{"formula": "N1 O1 Pa1", "sg": "Pnma, No. 62", "xc": "r2SCAN meta-GGA", "mean electron mass [electron masses]": 1.70}
{"formula": "Bi3 K3 Na2 Sn1", "sg": "Ibca, No. 73", "xc": "r²SCAN+rVV10", "mean electron mass [electron masses]": 0.10}
{"formula": "Ag3 Br7 Pu1", "sg": "Cm, No. 8", "xc": "r²SCAN+rVV10", "mean electron mass [electron masses]": 24.00}
{"formula": "K2 O4 Re1", "sg": "C2/m, No. 12", "xc": "r2SCAN meta-GGA", "mean electron mass [electron masses]": 7.00}
{"formula": "C10H20F2N2O2Si2", "sg": "P2_1/c, No. 14", "xc": "r²SCAN+rVV10", "mean electron mass [electron masses]": 14.00}
{"formula": "Cr12 Ga2 Mn3 Se24", "sg": "I-4m2, No. 119", "xc": "r2SCAN meta-GGA", "mean electron mass [electron masses]": 0.54}
{"formula": "Ba1 O8 P2 Zn2", "sg": "R-3, No. 148", "xc": "r2SCAN meta-GGA", "mean electron mass [electron masses]": 0.48}
{"formula": "C14H18Cl2N2Pt", "sg": "P21/c", "xc": "r²SCAN+rVV10", "mean electron mass [electron masses]": 7.50}
{"formula": "Cs2 La1 Pu1 Se4", "sg": "P2/m, No. 10", "xc": "r²SCAN+rVV10", "mean electron mass [electron masses]": 8.40}
{"formula": "Cs1 Lu1 Mn1 Se3", "sg": "Cmcm, No. 63", "xc": "r²SCAN+rVV10", "mean electron mass [electron masses]": 2.30}
{"formula": "C12H10Cl2Cu2N2", "sg": "P2_1/c, No. 14", "xc": "r²SCAN+rVV10", "mean electron mass [electron masses]": 8.70}
{"formula": "Ga1 Na1 Se4 Zn2", "sg": "I-42m, No. 121", "xc": "r²SCAN+rVV10", "mean electron mass [electron masses]": 0.17}
{"formula": "Cs1 Hg1 K1 S2", "sg": "Cmme, No. 67", "xc": "r²SCAN+rVV10", "mean electron mass [electron masses]": 0.45}
{"formula": "Ba3 N2 O5 Pa2", "sg": "I4/mmm, No. 139", "xc": "r2SCAN meta-GGA", "mean electron mass [electron masses]": 4.90}
{"formula": "Ba1 K1 Np1 O4", "sg": "I4mm, No. 107", "xc": "r2SCAN meta-GGA", "mean electron mass [electron masses]": 3.60}
{"formula": "Bi1 Ca1 Cl6 Tl1", "sg": "P-31c, No. 163", "xc": "r²SCAN+rVV10", "mean electron mass [electron masses]": 1.60}
{"formula": "Al1 Ca1 In1 S4", "sg": "Cmcm, No. 63", "xc": "r2SCAN meta-GGA", "mean electron mass [electron masses]": 0.32}
{"formula": "Nd1 Se6 Tl3 Tm2", "sg": "C2/m, No. 12", "xc": "r²SCAN+rVV10", "mean electron mass [electron masses]": 0.76}
{"formula": "Cs1 K2 O8 P2 Yb1", "sg": "P-3m1, No. 164", "xc": "r2SCAN meta-GGA", "mean electron mass [electron masses]": 27.00}
{"formula": "As2 Co1 O10 Te2", "sg": "P-1, No. 2", "xc": "r²SCAN+U", "mean electron mass [electron masses]": 0.91}
{"formula": "C4H14N2O6S2Zn", "sg": "C2/c", "xc": "r²SCAN+rVV10", "mean electron mass [electron masses]": 4.10}
{"formula": "Cs2 Np1 S6 Sc2", "sg": "C2/m, No. 12", "xc": "r²SCAN+rVV10", "mean electron mass [electron masses]": 4.60}
{"formula": "Ce1 K2 La1 Te4", "sg": "P2/m, No. 10", "xc": "r²SCAN+rVV10", "mean electron mass [electron masses]": 24.00}
{"formula": "Hf2 Se3 Te1", "sg": "P-3m1, No. 164", "xc": "r²SCAN+rVV10", "mean electron mass [electron masses]": 0.37}